CaLu2Ag2S5 (R3m) | hybrid DFT (HSE06) | calculated smallest direct gap: 2.94 eV